Crystal  Space group  Case  Theory  Remark  Result
Si (silicon)  Fd-3m  Au on Si's site at the perfect screw dislocation, Burgers vector 1/2⟨110⟩, line along ⟨110⟩, core structure: glide set, reconstructed with a double period, one defect per 15.4 Å of line  HSE06 on r2SCAN geometries  the same calculation in r2SCAN missed its lab check  binding energy to the dislocation (positive = attractive) at a Fermi level 0.22 eV above the VBM 1.81 eV; binding energy to the dislocation (positive = attractive) at a Fermi level 0.95 eV above the VBM 1.72 eV
SiC (silicon carbide)  P6_3mc  O on C's site at the Si core of the Frank partial of vacancy type, polytype 4H, Burgers vector b = 1/4[0001], line sense ⟨11-20⟩, fault lying in (0001), best core structure located, defects 12.3 Å apart along the core  DFT-r2SCAN  this method missed its lab check in Si  binding energy to the dislocation (positive = attractive) for a mid-gap Fermi level, charge state 0 at the core and +2 in the bulk 1.79 eV; defect–dislocation binding energy for q = +2, positive for attraction 0.81 eV; defect–dislocation binding energy for q = +1, positive for attraction 1.91 eV; defect–dislocation binding energy for q = 0, positive for attraction 2.86 eV